LuO$_3$RbZn (#63) by DFT-r2SCAN → electron mass (along c) 0.36 m_e, electron mass (along a) 0.38 m_e, electron mass (along b) 0.43 m_e
Mg4ZnSe5 (R3m) by r2SCAN+rVV10 → electron mass (in the ab plane) 0.17 m_e, electron mass (along c) 0.36 m_e
orthorhombic perovskite AgNbO$_3$ (#57) by DFT-r2SCAN → electron mass (along c) 0.39 m_e, electron mass (along b) 0.86 m_e, electron mass (along a) 1.1 m_e
WHCl6 (P-1) by r2SCAN+U+rVV10 → electron mass (at 3° from [1−10]) 1.4 m_e, electron mass (at 13° from the normal to the ab plane) 9.6 m_e, electron mass (at 7° from [111]) 13 m_e
YAgO3 (Pbcm) by DFT-r2SCAN → electron mass (along c) 1.0 m_e, electron mass (along b) 8.6 m_e, electron mass (along a) 9.2 m_e
BaCuAsS3 (Pbam) by DFT-r2SCAN → electron mass (along c) 0.39 m_e, electron mass (along b) 0.70 m_e, electron mass (along a) 2.9 m_e
BaO$_6$PuSr (#149) by DFT-r2SCAN → electron mass (along c) 38 m_e
ZrPN3 (C2/c) by DFT-r2SCAN → electron mass (at 26° from [101]) 0.56 m_e, electron mass (at 9° from [10−1]) 1.0 m_e, electron mass (along b) 2.0 m_e
Ba6AsSe3S2 (C2/m) by r2SCAN+rVV10 → electron mass (at 7° from c) 17 m_e, electron mass (at 7° from the normal to the bc plane) 32 m_e, electron mass (along b) 33 m_e
C16H14N2O2S (P-1) by r2SCAN+rVV10 → electron mass (along a) 5.5 m_e
HgO$_6$PtTe (#163) by DFT-r2SCAN → electron mass (in the ab plane) 0.33 m_e, electron mass (along c) 0.29 m_e
Co$_2$CrS$_4$ (#74) by DFT-r2SCAN → electron mass (along a) 1.2 m_e, electron mass (along c) 1.2 m_e, electron mass (along b) 1.3 m_e
Ba$_2$CsN$_{15}$ (#62) by DFT-r2SCAN → electron mass (along b) 0.63 m_e, electron mass (along a) 2.2 m_e, electron mass (along c) 2.2 m_e
F$_6$InKSi (#149) by DFT-r2SCAN → electron mass (in the ab plane) 1.3 m_e, electron mass (along c) 0.49 m_e
Na$_3$S$_6$Sn$_2$U (#12) by DFT-r2SCAN → electron mass (along b) 10 m_e, electron mass (at 8° from [10−1]) 19 m_e, electron mass (at 10° from [101]) 37 m_e
C$_{14}$H$_{13}$N$_3$O$_7$ (#2) by r2SCAN+rVV10 → electron mass (at 5° from the normal to the bc plane) 11 m_e, electron mass (at 5° from [011]) 26 m_e
Sc$_2$Se$_6$SnTl$_2$ (#12) by r2SCAN+rVV10 → electron mass (at 2° from a) 0.42 m_e, electron mass (along b) 0.48 m_e, electron mass (at 2° from the normal to the ab plane) 3.5 m_e
CsLi2PuBr6 (R3) by r2SCAN+rVV10 → electron mass (along c) 38 m_e
F$_4$HgRa (#15) by DFT-r2SCAN → electron mass (at 6° from a) 0.54 m_e, electron mass (along b) 0.61 m_e, electron mass (at 6° from the normal to the ab plane) 0.68 m_e
Cl$_6$PuRbY (#163) by r2SCAN+rVV10 → electron mass (in the ab plane) 6.6 m_e, electron mass (along c) 23 m_e
Fe$_4$Mo$_6$O$_{24}$Zn$_3$ (#2) by r2SCAN+U → electron mass (at 18° from [011]) 5.4 m_e, electron mass (at 17° from the normal to the bc plane) 7.0 m_e, electron mass (at 17° from [1−11]) 7.2 m_e
P$_2$S$_5$ (#15) by r2SCAN+rVV10 → electron mass (at 11° from [10−1]) 1.4 m_e, electron mass (at 5° from [101]) 1.8 m_e, electron mass (along b) 4.3 m_e
Br$_4$CrK$_2$ (#123) by r2SCAN+U+rVV10 → electron mass (in the ab plane) 5.4 m_e, electron mass (along c) 37 m_e
K$_2$Ni$_3$S$_4$ (#69) by DFT-r2SCAN → electron mass (along a) 0.80 m_e, electron mass (along c) 1.2 m_e, electron mass (along b) 2.2 m_e